First-principles data

Formula & Space group & Case & Theory & Remark & Result \\
\hline
CdAlNO & Pmc21 & - & LDA & - & electron effective mass m* 0.22 m_0 \\
SnGe & C2/m & (010) in-plane biaxial strain of -3.6%, no out-of-plane cell relaxation & revTPSS & doubtful & mean Fermi velocity ⟨v$_{F}$⟩ 9.488 10⁵ m/s \\